Simulation summary

Formula  Functional  Remark  Result
monoclinic molybdenum dioxide (10-1)/AlGaAs2(100) [zincblende (110)]  r2SCAN+rVV10  -  d_min (film–substrate) 1.76 Å; interface dipole potential step ΔV -0.19 eV
In0.1875Ga0.8125N/In0.0625Al0.9375N heterostructure on a (0001) GaN substrate  HSE06 + SOC  -  electron barrier from the first layer into the second layer 1.543 eV; computed band gap Eg of the first layer 2.385 eV; computed band gap Eg of the second layer 4.718 eV
In0.1875Ga0.8125As0.75P0.25/Al0.8125Ga0.1875As on GaAs(001)  HSE06 + SOC  -  electron barrier from the first layer into the second layer 0.251 eV; hole barrier from the first layer into the second layer 0.402 eV; computed band gap Eg of the first layer 1.314 eV; computed band gap Eg of the second layer 1.967 eV
BaPdS2(010)/neodymium oxybromide (001) stack  r2SCAN+rVV10 with HSE06 band edges  4f levels left out  hole barrier from the film into the substrate 3.40 eV; electron barrier from the substrate into the film -0.89 eV
potassium tantalate/Ba0.5Ca0.5Hf0.5Ti0.5O3 heterostructure on a (001) Ba0.5Ca0.5Hf0.5Ti0.5O3 substrate  a dielectric-dependent hybrid + SOC  -  hole barrier from the first layer into the second layer 0.040 eV; computed band gap Eg of the first layer 3.768 eV; computed band gap Eg of the second layer 4.558 eV
copper zinc germanium sulfide (110)/InGaSb2(100) [zincblende (110)]  r2SCAN+rVV10  -  interfacial work of separation 0.69 J/m²; d_min (film–substrate) 2.41 Å; interface dipole potential step ΔV 0.83 eV
interface between crystalline W3AlC4 and alumina, interfacial oxygen 2 nm⁻²  r2SCAN with HSE06 band edges  a learned potential made the glass; doubtful  hole barrier height 3.653 eV
Pnma SrZnO2(001) on Fd-3m MgAl2O4(111)  r2SCAN+rVV10  -  interfacial work of separation 2.45 J/m²; d_min (film–substrate) 1.75 Å; interface dipole potential step ΔV 1.30 eV